rutile SnO2 | G0W0 from r2SCAN (with r2SCAN's spin-orbit coupling added) | calculated Eg^dir (G0W0+SOC): 3.31 eV | calculated G0W0+SOC direct–fundamental gap difference: 0.00 eV